First-principles data

monoclinic V2OF5 (C2, No. 5)
functional: r2SCAN+U
n(V 3d) per atom summed over filled states: 2.9
centroid of the occupied V 3d PDOS (E_VBM = 0): -3.15 eV
n(O 2p) per atom summed over filled states: 4.6
centroid of the occupied O 2p PDOS (E_VBM = 0): -3.87 eV
n(F 2p) per atom summed over filled states: 5.6
centroid of the occupied F 2p PDOS (E_VBM = 0): -4.99 eV